First-principles data

amorphous In-Ga-Zn oxide (In:Ga:Zn = 3:1:2), O atom (bonded to 2 In and 1 Zn; to 3 In and 1 Zn without the defect; 2.58 Å from the defect) at an O vacancy (charge 0; the missing O was bonded to 2 In and 1 Ga; nearest metals Ga at 1.5 Å, In at 1.8 Å, In at 2.5 Å, Ga at 3.4 Å and Zn at 3.5 Å) / r2SCAN (remark: such values missed their lab check; a learned potential made the glass) / quadrupole coupling C_Q of ¹⁷O 4.79 MHz / field-gradient asymmetry η 0.21
antipolar orthorhombic Hf0.5Zr0.5O2 (Pbca) with 6.25 cat.% Gd, 3.12 cat.% Ti and charge-compensating oxygen vacancies (1.56% of O sites), fully relaxed, single Zr15Hf14Gd2TiO63 SQS / r2SCAN (remark: not checked against measurements) / energy relative to the polar Pca21 phase -6.8 meV per formula unit
bare (110) face of molybdenum, bis(tert-butylimido)bis(dimethylamido)molybdenum adsorbed on a full inhibitor layer of butylphosphonic acid (bound by BuPO3H2 → PC4H10O3* + ½ H2; 5.9 per nm²), less one molecule per cell,, A = 1.54 nm², P = 10 Pa / transition-state theory on r2SCAN+rVV10 (remark: not checked against measurements; the reference layer relaxed to a lower form; with estimated vibrations) / log10 of the equilibrium fractional coverage by the intact molecule, ignoring reactions (250 °C) -10.2
Ta (space group Im-3m, #229), tantalum diffusion via vacancies, path: a nearest-neighbour hop / r2SCAN (remark: the same calculation in PBEsol missed its lab check) / lowest principal value of the saddle's elastic dipole less the ground state's orientation average (positive if it expands the crystal) -3.3 eV / middle principal value of the saddle's elastic dipole less the ground state's orientation average (positive if it expands the crystal) 2.1 eV / highest principal value of the saddle's elastic dipole less the ground state's orientation average (positive if it expands the crystal) 2.1 eV
amorphous In-Ga-Zn oxide (In:Ga:Zn = 4:2:3), In atom (bonded to 6 O at 2.13 to 2.27 Å), defect-free, quenched sample 1 / r2SCAN (remark: such values missed their lab check, which had only other elements; a learned potential made the glass) / quadrupole coupling C_Q of ¹¹⁵In -119 MHz / field-gradient asymmetry η 0.50
Ti(CH3)Cp adsorbed on N/Ti-terminated TiN(100) / rev-vdW-DF2 / shortest bond from adsorbate Ti to surface N 1.93 Å / shortest bond from adsorbate Ti to surface Ti 2.89 Å / shortest bond from adsorbate C to surface Ti 2.43 Å / longest Ti-C bond length within the adsorbate 2.43 Å / longest C-C bond length within the adsorbate 1.44 Å
wurtzite BeO, phosphorus dopant on a beryllium site (PBe), defects of charge +3, no scattering by free electrons or holes, mean over crystal directions / PBEsol (partly with r2SCAN force constants) + T-matrix and Boltzmann transport (remark: the same calculation in r2SCAN missed its lab check on dopants that give free carriers; the defect's scattering is probably a little low; from a small supercell, whose images affect the defect strongly; the force constants are rough) / lattice thermal conductivity at 300 K (1e17 defects/cm³) 370 W/(m K) / lattice thermal conductivity at 300 K (1e18 defects/cm³) 363 W/(m K) / lattice thermal conductivity at 300 K (1e19 defects/cm³) 305 W/(m K) / lattice thermal conductivity at 300 K (1e20 defects/cm³) 151 W/(m K) / lattice thermal conductivity at 300 K (1e21 defects/cm³) 56.6 W/(m K)
Cu2O(100) with 5.6 bridging OH per nm² (a model of copper's native oxide) versus amorphous SiO2 with 4.1 OH per nm², initial uptake of MoO2Br2 with no inhibitor, precursor at 10 Pa / transition-state theory on optB88-vdW//r2SCAN+rVV10 (no better than guessing on published processes) (remark: r2SCAN+rVV10 missed its lab check on sticking probabilities; first steps on ideal surfaces, not a film's selectivity; one patch of a glass that a learned potential made; the limits are for a further step that takes 1 s or no time; the slab has a lower form; this approach missed its lab check on selectivity) / lower limit of log10 of the uptake rate on oxidised Cu over that on SiO2 (250 °C) 1.7 / lower limit of log10 of the uptake rate on oxidised Cu over that on SiO2 (400 °C) 1.5 / lower limit of log10 of the uptake rate on oxidised Cu over that on SiO2 (550 °C) 1.4 / upper limit of log10 of the uptake rate on oxidised Cu over that on SiO2 (250 °C) 4.6 / upper limit of log10 of the uptake rate on oxidised Cu over that on SiO2 (400 °C) 4.9 / upper limit of log10 of the uptake rate on oxidised Cu over that on SiO2 (550 °C) 4.3